amorphous SiO2 with 4.1 OH per nm², band of the O-H stretch of hydrogen-bonded OH bonded to Si (the lower in wavenumber of 2 such; 2 modes per cell) at the reacting site after the step O-H* + Si(nPr)(OMe)3 → O-Si(OMe)3* + C3H8, 1.5 nm² cell; r2SCAN+rVV10 (remark: such values missed their lab check in r2SCAN+rVV10; one small patch, and a learned potential made the glass; the product may have lower forms; rough for a hydrogen-bonded group); anharmonic vibrational frequency in the Morse approximation: 3136 cm-1